compound  space group  system  theory  remark  result
hexagonal BN  -  pair made of substitutional Si on the B site and substitutional Mg on the B site, at the measured lattice, charge 0, atom: N with 1 B at 1.39 Å, 1 Si at 1.61 Å and 1 Mg at 1.97 Å, 1.6 Å from the defect  HSE06 ΔSCF on r²SCAN geometries  such values missed their lab check  N 1s binding energy shift with respect to the pristine bulk -2.02 eV
Hf/NiAl(110) (single adatom, bare surface)  -  -  RPBE  the same calculation in r2SCAN+rVV10 missed its lab check on barriers  activation energy for adatom hopping along the easiest direction 0.574 eV; hopping barrier in the direction with the second-lowest diffusion barrier 0.764 eV
the gas-phase silylation Rh(MeCp)(chd) + SiH4 → Rh(SiH3)(chd) + MeCpH  -  MeCpH: 1-methylcyclopentadiene, chd: 1,3-cyclohexadiene  PW6B95-D3(BJ)//ωB97X-D3(BJ)  not checked against measurements  Δ_rH(298 K) 193.8 kJ/mol
α-cristobalite SiO2(101) with 2.4 OSiMe3 and 2.4 OH per nm²  -  Cl atom (bonded to Si; accepting an H bond from O; one of 2 alike) of intact adsorbed SiCl2, coverage 0.61 per nm²  HSE06 ΔSCF on r²SCAN+rVV10 geometries  not checked against measurements; one of several forms of this termination; at best metastable, as a reacted form is lower  Cl 2p3/2 core-electron binding energy shift (ΔCEBE) relative to Cl bound to Si in an isolated SiCl2 molecule -2.28 eV
bare β-Si3N4 (0001) surface  -  C atom (bonded to 3 H and N; one of 4 alike) of intact adsorbed W(NtBu)2(NMe2)2, surface coverage 0.67 nm⁻²  r²SCAN on r²SCAN+rVV10 geometries  the surface is metastable, as it has a lower form; partly dissociated, with a bond stretched by over 18%  Bader effective charge of carbon in the ground state 0.32 e; Bader charge on core-ionised C, counting the hole's positive charge -0.78 e; Bader electrons gained by the adsorbate upon core-hole creation (overestimates the charge transfer) 0.16; full span of initial-state C 1s XPS shifts within the set of like atoms (highest − lowest) 0.60 eV
elementary step MoBr4* + * → MoBr3* + Br* on Mo5Si3(110) with Si termination  -  -  harmonic transition-state theory on RPBE//rev-vdW-DF2  it probably has a faster way to split; no saddle was found on the path  log10 of the forward rate coefficient in s⁻¹ at 200 °C 5.6; log10 of the forward rate coefficient in s⁻¹ at 300 °C 6.9; log10 of the forward rate coefficient in s⁻¹ at 400 °C 7.9; log10 of the site-normalized backward rate constant in s⁻¹ at unit coverages, 300 °C -9.8; log10 of the probability of reaction per surface impingement from the gas at 300 °C -0.1
cubic BAs  F-43m  C on As's site next to C on As's site, charge 0, Cs symmetry, local vibrational mode: the 2nd highest of 12 found about its light atoms  RPBE at r²SCAN's lattice  the structure may be metastable in r2SCAN; further local modes may be missing  vibrational wavenumber in the harmonic approximation using a cell with 64 sites and a single k point 893 1/cm
amorphous-phase GaF3  -  top Ga atom (originally bonded to 5 F) carrying 2 HCOO (the surface has 2 F fewer), 1.39 nm² supercell  r²SCAN+rVV10  one site of one small amorphous model  net Bader charge on the Ga atom 2.11 e; overall QTAIM (Bader) charge of the ligands -1.26 e; outward displacement of the Ga atom 0.45 Å; minimum Ga-surface bond length 1.92 Å; number of surface atoms still bonded to the Ga atom 3